First-principles data

atomic F adsorbed on α-cristobalite SiO2(101) with 4.9 Si-H per nm² (areal density of adsorbates: 0.61 nm⁻²) was studied in ωB97M-V//r2SCAN+rVV10 (remark: not checked against measurements; at best metastable, as a reacted form is lower in r2SCAN+rVV10; a bond of the surface opens), where its adsorption energy (negative if bound) equals -0.73 eV and its adsorption energy (against half a free F2 molecule) equals 0.09 eV.
Within r2SCAN+rVV10, ClF₃ on the Ge(100)-(2×1):Cl surface, one Cl on every dimer atom (undissociated, 0.78 molecules/nm²) (remark: not checked against measurements; at best metastable, as a reacted form is lower in r2SCAN+rVV10) is found to have an adsorption energy (negative if bound) of -0.51 eV.
Within scalar-relativistic PBE0, a free pair of neutral oxygen and neon atoms (head-on approach along the lowest potential curve found, at the stated c.m. energy) (remark: not checked against measurements) is found to have a distance of closest approach (at 1 eV) of 1.759 Å, a distance of closest approach (at 3 eV) of 1.507 Å, a distance of closest approach (at 10 eV) of 1.077 Å, a distance of closest approach (at 30 eV) of 0.841 Å, a distance of closest approach (at 100 eV) of 0.627 Å and a distance of closest approach (at 300 eV) of 0.4509 Å.
Within rev-vdW-DF2, the reaction Cu(hfac)2(g) + 2 [AlI3]2(g) + 4 H2(g) → CuAl2(s) + 2 Al(hfac)I2(g) + 8 HI(g) (hfac: hexafluoroacetylacetonate) (remark: this method missed its lab check, putting depositions too far uphill) is found to have an electronic reaction energy of 4.04 eV, a reaction free energy with each gas at 1 bar (200 °C) of 1.62 eV, a reaction free energy with each gas at 1 bar (300 °C) of 1.18 eV and a reaction free energy with each gas at 1 bar (400 °C) of 0.74 eV.